ordered Hg<sub>0.75</sub>Zn<sub>0.25</sub>S (No. 121), wavelength: 355, thickness: 2000, diameter: 50, bias: 3, gap: HSE06, bands: semilocal | AMSET (on r²SCAN's bands) | mobility of electrons in the photodiode: 740.0 cm²/(V s) | mobility of holes in the photodiode: 14.8 cm²/(V s)
KSb<sub>2</sub>Se<sub>4</sub> (No. 2), wavelength: 780, thickness: 2500, diameter: 30, bias: 5, gap: HSE06, bands: semilocal, hole mobility: 5, permittivity: 16 | AMSET (on r²SCAN's bands) (remark: with an input set by hand) | mobility of electrons in the photodiode: 19.1 cm²/(V s)